Q: What does r²SCAN+rVV10 give for CdIn4P4Se (R3m) (at 300 K)?
A: The lattice thermal conductivity within one 100 nm grain (a) is 7.5 W/(m K), the lattice thermal conductivity within one 100 nm grain (b) is 7.5 W/(m K) and the lattice thermal conductivity within one 100 nm grain (c) is 2.5 W/(m K).